[learned potential, on a structure that it relaxed and DFT didn't] Au₂Os₂Hf₃(001) surface (I4/mmm), slab: large: CO adsorption energy from a machine learning potential (structure relaxed with that potential, not DFT) = -0.31 eV
[learned potential, on a structure that it relaxed and DFT didn't] RhInSn (Fmmm), (100) surface: CO adsorption energy from a machine learning potential (structure relaxed with that potential, not DFT) = -1.01 eV
[learned potential, on a structure that it relaxed and DFT didn't] Ru₂TiHf(110) surface (Fm-3m): CO adsorption energy from a machine learning potential (structure relaxed with that potential, not DFT) = -2.00 eV
[learned potential, on a structure that it relaxed and DFT didn't] CuNb₆Te(100) surface (Pm-3): CO adsorption energy from a machine learning potential (structure relaxed with that potential, not DFT) = -2.79 eV